We ran HSEsol on NiPdSi in P-62m and found that its theoretical E$_{g}$ is 0.00 eV.
When the (110) facet of NbW$_{3}$Mo$_{2}$ in P4/mmm (8.9 Å thick film) is calculated with hybrid DFT (HSE06), the density of states within about 0.2 eV of the Fermi energy is 0.514 states/eV per atom.
When an As atom occupying a Si lattice site in YRh$_{4}$Si$_{2}$ in P4$_{2}$/mnm (1-in-8 replacement) is calculated with DFT (r2SCAN), the density of states within about 0.4 eV of the Fermi energy is 0.590 states/eV per atom.
When the (100) facet of ScPt$_{2}$Si$_{2}$ in P4/nmm (11.6 Å thick film) is calculated with MS0, the density of states within about 0.2 eV of the Fermi energy is 0.460 states/eV per atom.
We ran DFT (r2SCAN) on the (11-20) facet of Pd$_{2}$In$_{3}$ in P-3m1 (9.1 Å thick film) and found that its surface energy σ is 0.92 J/m².
When Zr substituting for W in WPt2 in Immm (1 in 9) is calculated with mBEEF (remark: doubtful: it includes the strain energy of another functional's geometry), the energy of substitution is -2.04 eV.
When a vanadium atom occupying a Ru lattice site in Ca$_{6}$RuO$_{8}$ in Fm-3m (1-in-4 replacement) is calculated with DFT (PBEsol), the density of states within about 0.4 eV of the Fermi energy is 0.279 states/eV per atom, the spin polarisation near the Fermi level is -80.82 %, the total spin moment per cell is 5 μB and the largest atomic spin magnetic moment is 1.103 μB.
When FrCsAu₆Se₄ in C2/m is calculated with GAM, the cell volume per atom is 37.2 Å^3/atom.
When MnCo2Ru3 in Amm2 is calculated with DFT (PBEsol), the cell volume per atom is 11.7 Å^3/atom.
When the (10-11) facet of PdNi$_{2}$Si$_{4}$ in R-3m (12.6 Å thick film) is calculated with N12, the density of states within about 0.2 eV of the Fermi energy is 0.385 states/eV per atom.
We ran DFT (PBEsol) on the (001) facet of Ru$_{5}$Ir$_{6}$Co in Immm (5.7 Å thick film) and found that its density of states within about 0.2 eV of the Fermi energy is 1.502 states/eV per atom, its spin polarisation near the Fermi level is -8.84 % and its largest atomic spin magnetic moment is 1.141 μB.
We ran LAK on HfMo$_{2}$O$_{8}$ in P-3m1 (remark: doubtful) and found that its electron effective mass is 0.94 m0.